Simulation summary

| Crystal | Symmetry | Method | Remark | Result |
|---|---|---|---|---|
| Ag6AlSb | P4/mmm | DFT-r2SCAN | - | ε′(633 nm) -13; imaginary part of the relative permittivity at 633 nm 12 |
| Mg8InGa2 | C2/m | DFT-r2SCAN | metallic, and in good metals electrons carry most of the heat | K/μ 2.43; longitudinal wave velocity 4.68 km s⁻¹; shear sound velocity 2.41 km s⁻¹; vm 2.70 km s⁻¹; Debye temperature 291 K; minimal lattice thermal conductivity (k_min) 0.69 W m⁻¹ K⁻¹ |
| monoclinic K2MgPa2Se6 | C2/m | r2SCAN+rVV10 | - | net magnetic moment μ 0.00 Bohr magnetons per atom |
| monoclinic CaSnS3 | P2_1/c | r2SCAN+rVV10 | - | cell volume per atom 25.7 Å³/atom |
| tetragonal BaLa4Cu5O12 | P4/m | r2SCAN+U | - | largest on-site spin moment (sphere-integrated) 0.58 Bohr magnetons |
| cubic CsVN2 | Fd-3m | r2SCAN + SOC | - | spin-orbit-induced spin splitting in the valence band 0.00 meV; valence-band spin-splitting strength αv 0.00 eV Å; conduction-band spin splitting 0.00 meV; spin-splitting coefficient α for conduction electrons 0.00 eV Å |
| rhombohedral Zn2Ga4Al | R-3m | DFT-r2SCAN | - | density of states at the Fermi energy 0.37 per eV per atom |
| hexagonal Ni2TiGa | P6_3/mmc | DFT-r2SCAN | - | volume-specific absorption cross-section σ_abs/V of a small sphere in H₂O (400–700 nm) 11 μm²/μm³; volume-specific absorption cross-section σ_abs/V of a small sphere in H₂O (700–1350 nm) 4.3 μm²/μm³ |
| orthorhombic Mg2NiCuGa4 | Amm2 | DFT-r2SCAN | - | magnitude of the Cu quadrupole coupling constant 6.36 MHz; highest zero-field quadrupole resonance frequency of the Cu nuclei 3.45 MHz |
| tetragonal Sr2SeO5 | I4mm | DFT-r2SCAN | - | ⟨q_Bader⟩(Sr) 1.65 e; ⟨q_Bader⟩(Se) 2.79 e; ⟨q_Bader⟩(O) -1.22 e |
| tetragonal ZrRu5Ga4 | P4/mmm | DFT-r2SCAN | - | partial DOS of Zr 4d states at EF per eV and Zr atom 0.22; partial DOS of Ru 4d states at EF per eV and Ru atom 1.03; partial DOS of Ga 4s states at EF per eV and Ga atom 0.009; partial DOS of Ga 4p states at EF per eV and Ga atom 0.15 |
| MgCoSi2 | Cmcm | DFT-r2SCAN | - | ⟨q_Bader⟩(Mg) 1.62 e; ⟨q_Bader⟩(Co) -1.27 e; ⟨q_Bader⟩(Si) -0.18 e |
| monoclinic Cs3ThBr7 | Cm | r2SCAN+rVV10 | - | occupied Br 4p band centre relative to the VBM -1.49 eV |
| pseudobrookite Ga2TiO5 | - | r2SCAN shifted to the HSE06 gap | - | n∞ 2.00; ε_inf 4.02; optical constant n at 589 nm 2.05; long-wavelength Δn 0.044; optical birefringence at 589 nm 0.048; νd 30 |
| monoclinic Tl2MgU2Se6 | C2/m | r2SCAN+rVV10 | - | unsigned on-site spin magnetic moment (U, w/ SOC) 1.88 Bohr magnetons |
| tetragonal Sr8Al | I4/mmm | DFT-r2SCAN | - | average Bader volume of Sr 44.5 Å^3; average Bader volume of Al 75.7 Å^3 |
| orthorhombic BaPdS2 | Cmcm | r2SCAN+rVV10 | - | stiffness coefficient c44 15.1 GPa; stiffness coefficient c55 12.2 GPa; stiffness coefficient c66 31.7 GPa |
| Ba3Cu2RuO9 | P-3m1 | DFT-r2SCAN | metallic, and in good metals electrons carry most of the heat | K/μ 2.44; longitudinal wave velocity 5.32 km s⁻¹; shear sound velocity 2.74 km s⁻¹; vm 3.06 km s⁻¹; Debye temperature 391 K; minimal lattice thermal conductivity (k_min) 1.1 W m⁻¹ K⁻¹ |
| triclinic CaFeV(P2O7)2 | P1 | r2SCAN+U | - | main component Vzz of the EFG tensor at Ca 3.94 ×10²¹ V/m²; EFG asymmetry parameter η at the Ca site 0.97; magnitude of the Ca quadrupole coupling constant 3.89 MHz; highest zero-field quadrupole resonance frequency of the Ca nuclei 0.749 MHz; main component Vzz of the EFG tensor at Fe 2.49 ×10²¹ V/m²; EFG asymmetry parameter η at the Fe site 0.42 |
| rhombohedral ordered Ba0.5Ca0.5Bi2O4 | R3m | DFT-r2SCAN | - | number of 2p electrons per oxygen atom in filled states 5.1; occupied O 2p band centre relative to the VBM -2.92 eV |
| tetragonal Sr2MgCu4Si3 | P-4m2 | DFT-r2SCAN | - | density of states at the Fermi energy 0.36 per eV per atom |
| monoclinic Rb2Na3TlI6 | C2/m | r2SCAN+rVV10 | - | nearest-neighbour bond length d(Na–I) 3.22 Å; nearest-neighbour bond length d(Tl–I) 3.52 Å; nearest-neighbour bond length d(Rb–I) 3.55 Å |
| tetragonal Pd4Cu3Sn | P4/mmm | DFT-r2SCAN | - | cell volume per atom 14.3 Å³/atom |
| hexagonal PtS2 | P6_3mc | r2SCAN+rVV10 | - | in-plane (ab) hole effective mass 1.8 m_e; c-axis hole effective mass 2.4 m_e |
| tetragonal HfTi4N4 | I4/m | DFT-r2SCAN | - | unscreened free-carrier plasma energy ħω_p 4.16 eV; minimum Drude plasma frequency over polarization directions 3.99 eV; lowest bulk plasmon energy 12.48 eV; plasmonic quality factor −ε1/ε2 at 633 nm 0.33; opaque-surface solar absorptance α_sol 36 %; visible light transmittance of a 10 nm film 24 % |
| cubic MgHfRh2 | Fm-3m | DFT-r2SCAN | metallic, and in good metals electrons carry most of the heat | K/μ 2.15; longitudinal wave velocity 5.10 km s⁻¹; shear sound velocity 2.73 km s⁻¹; vm 3.05 km s⁻¹; Debye temperature 362 K; minimal lattice thermal conductivity (k_min) 0.93 W m⁻¹ K⁻¹ |
| monoclinic K2Np2VS6 | C2/m | r2SCAN+rVV10 | - | b-axis electron effective mass 7.3 m_e; electron effective mass along a 7.9 m_e |
| rhombohedral PbLa2Br2 | R-3m | r2SCAN+rVV10 | - | energy above the convex hull 19 meV per atom; E_coh 4.51 eV atom⁻¹; theoretical density 5.96 g cm⁻³; ΔHf (incl. SOC) -1.620 eV atom⁻¹ |
| tetragonal MgMoRh6 | P4/mmm | DFT-r2SCAN | - | bare plasma frequency ωpl 5.01 eV; rms Fermi velocity ⟨v_F²⟩^(1/2) 4.10 ×10⁵ m/s; interconnect figure of merit ρλ 8.92 ×10⁻¹⁶ Ω m²; ħω_p,min 4.77 eV; largest principal plasma frequency 5.13 eV; figure of merit ρλ along the optimal transport axis 8.77 ×10⁻¹⁶ Ω m² |
| tetragonal CoPd12Zn3 | P4/mmm | r2SCAN + SOC | - | magnetocrystalline anisotropy energy per unit volume 0.36 MJ/m³; anisotropy energy E_ani 0.52 meV per magnetic atom; total spin magnetisation (μ₀M_spin) 0.17 T |
| orthorhombic Sc2TiIn3 | Cmmm | DFT-r2SCAN | - | ⟨q_Bader⟩(Sc) 1.24 e; ⟨q_Bader⟩(Ti) 0.86 e; ⟨q_Bader⟩(In) -1.11 e |
| rhombohedral Tl4Y3ScS8 | R-3m | r2SCAN+rVV10 | - | average Bader volume of Tl 28.9 Å^3; average Bader volume of Y 14.3 Å^3; average Bader volume of Sc 10.5 Å^3; average Bader volume of S 29.0 Å^3 |